DFT results

| formula | space group | system | experiment | theory | remark | result |
|---|---|---|---|---|---|---|
| orthorhombic dilithium oxide | Pnma, No. 62 | - | Li2O (Fm-3m): band gap 8.0 eV (single crystal) | AM05 | - | calculated largest energy gap near the Fermi level 5.839 eV; calculated energy separation between the highest filled and lowest empty states 5.839 eV |
| MoMn2Al | Fm-3m | (110) surface, 4.1 Å film | - | PBEsol+SOC | doubtful: it includes the strain energy of another functional's geometry | surface energy 2.2 J/m2 |
| (100) tetragonal CsRbBr2F2 surface | I4mm, No. 107 | 8.3 Å thick film | - | HISS | - | calculated minimum vertical band gap 3.715 eV |
| Ni2Si | Pmmn | (010) surface, 3.8 Å film | Ni2Si (Pnma): work function 4.9 eV | HSEsol | - | work function Φ 5.1 eV |
| (010) monoclinic ordered Sr0.2Ca0.8O surface | C2/m, No. 12 | 3.4 Å thick film | - | LDA | - | electron affinity (EA) 0.6 eV |
| tetragonal Pt5AgSi (platinum silver silicide) | P4/mmm, No. 123 | Al(Si) defect, 1 in every 4 substituted | - | r²SCAN | - | lattice parameter a 3.925 Å; lattice constant c 7.134 Å; average distance from the impurity site to the 8 nearest atoms 2.482 Å; per-atom volume change ΔV/V0 0.476 % |
| tetragonal Y2ScGe2 (yttrium scandium germanide) | P4/mbm, No. 127 | (100) facet, 10.9 Å thick film | - | r2SCAN+SOC | - | D(E) averaged from about 0.2 eV below to about 0.2 eV above EF 0.801 states/eV per atom |
| Sr2AuCu | P21/m | - | - | HSE | - | calculated Eg 0.0 eV |
| rhombohedral Ge2Bi2STe4 | R3m, No. 160 | - | - | rVV10 | - | calculated largest energy gap near the Fermi level 0.499 eV; calculated energy separation between the highest filled and lowest empty states 0.499 eV |
| tetragonal intermetallic TiIr2Ga | I4/mmm, No. 139 | - | - | PET-MAD-S 1.6 (machine-learned potential) | - | heat of formation -0.9 eV/atom |
| Mg2Pt9Sn | P4/mmm | neutral Pt vacancy (site 3 of 4), 24-atom cell, from the pure elements | - | HSE | doubtful: it includes the strain energy of another functional's geometry | defect formation enthalpy ΔHf 2.2 eV |
| Ru2Co3Ni2 | R3m | (11-20) surface, 6.4 Å film | - | r²SCAN | - | mean nearest-neighbour distance 2.394 Å; height difference between the highest and lowest nuclei in the film 5.053 Å; shortest interatomic distance d_min 2.320 Å |
| In7P4Sb3 | P1 | neutral P vacancy (site 3 of 4), 28-atom cell, from the pure elements | - | PET-MAD-S 1.6 (machine-learned potential) | - | defect formation enthalpy ΔHf 2.4 eV |
| tetragonal intermetallic RhAl3 | P4_2/mnm, No. 136 | Ga(Al) defect (2-fold site), 1 in every 24 substituted | - | HISS | - | D(E) averaged from about 0.4 eV below to about 0.4 eV above EF 0.146 states/eV per atom |
| GeS2 | Fdd2 | Bi substituting for S (site 2 of 3), 1 in 24 | - | HSE | - | calculated energy separation between the highest filled and lowest empty states 1.409 eV; net spin magnetization integrated over the cell 1 Bohr magnetons; maximum site-projected spin moment 0.400 Bohr magnetons |
| tetragonal Ga2AlNP2 | I-4m2, No. 119 | - | - | r²SCAN | - | heat of formation -0.4 eV/atom |
| (101) tetragonal intermetallic FeRh3Al2 surface | P4/mmm, No. 123 | 11.2 Å thick film | - | HSE | - | calculated Eg 0.0 eV |
| Ba2AuO2F | R-3m | - | - | r²SCAN | - | bulk elastic modulus 46 GPa |
| CdIn2SeTe3 | P1 | neutral Te-on-Cd antisite, 35-atom cell, from the pure elements | - | PET-OMat-S (machine-learned potential) | - | defect formation enthalpy ΔHf 2.0 eV |
| AuInSn | P63mc | neutral Au vacancy, 24-atom cell | - | r2SCAN+SOC | - | D(E) averaged from about 0.4 eV below to about 0.4 eV above EF 0.400 states/eV per atom |
| rhombohedral VRuTe3 (vanadium ruthenium telluride) | R-3, No. 148 | - | - | HSE | - | calculated Eg 0.0 eV |
| trigonal Hg2Zn4SeTe5 | P3m1, No. 156 | neutral V(Te) defect (site 3 of 5), supercell size: 36 atoms, reference: pure elements | - | r2SCAN+D3(BJ) | doubtful: the cell, or its vacuum, may be too small for this result | defect formation enthalpy ΔHf 2.0 eV |
| trigonal TiWN2 (titanium tungsten nitride) | P3m1, No. 156 | neutral V(N) defect (next to 3 Ti and 1 W), supercell size: 32 atoms, reference: pure elements | - | PET-OMAD-S (machine-learned potential) | - | defect formation enthalpy ΔHf 2.3 eV |
| TaSi4C5 | P3m1 | Sb substituting for Ta, 1 in 4 | - | HSE03 | - | D(E) averaged from about 0.4 eV below to about 0.4 eV above EF 0.152 states/eV per atom |